Computed values

Task: estimate the HSE06 with spin-orbit coupling result for orthorhombic OsAlP [Aea2, no. 41].
Answer: offset of the smallest direct gap above the band gap from the HSE06 hybrid functional with spin-orbit interaction 0.25 eV

Task: estimate the HSE06 with spin-orbit coupling result for trigonal CsSnBi [P3m1, no. 156].
Answer: offset of the smallest direct gap above the band gap from the HSE06 hybrid functional with spin-orbit interaction 0.16 eV, valley splitting at the valence band maximum (HSE06) 0.000 meV and Rashba character of the spin texture around the conduction band minimum in HSE06 100 %

Q: What does HSE06 with spin-orbit coupling give for orthorhombic AgHgAl2SbTe3 [Pmm2, no. 25]?
A: The offset of the smallest direct gap above the band gap from the HSE06 hybrid functional with spin-orbit interaction is 0.00 eV.

Q: What does HSE06 with spin-orbit coupling give for triclinic PbSnC4N2H16I6 [P1, no. 1]?
A: The offset of the smallest direct gap above the band gap from the HSE06 hybrid functional with spin-orbit interaction is 0.02 eV.

Q: What does HSE06 with spin-orbit coupling give for orthorhombic Rb3KSr3Bi(CO3)4SF3 [Pmm2, no. 25]?
A: The offset of the smallest direct gap above the band gap from the HSE06 hybrid functional with spin-orbit interaction is 0.07 eV.

Task: estimate the HSE06 with spin-orbit coupling result for rhombohedral calcium hafnate (CaHfO3) [R3c, no. 161].
Answer: offset of the smallest direct gap above the band gap from the HSE06 hybrid functional with spin-orbit interaction 0.02 eV and valley splitting at the valence band maximum (HSE06) 0.000 meV

Task: estimate the HSE06 with spin-orbit coupling result for monoclinic Cs4Ba3Bi(CO3)4SeF3 [Pm, no. 6].
Answer: offset of the smallest direct gap above the band gap from the HSE06 hybrid functional with spin-orbit interaction 0.12 eV

Q: What does HSE06 with spin-orbit coupling give for trigonal Sn9W4Se4S19 [P3, no. 143]?
A: The offset of the smallest direct gap above the band gap from the HSE06 hybrid functional with spin-orbit interaction is 0.46 eV.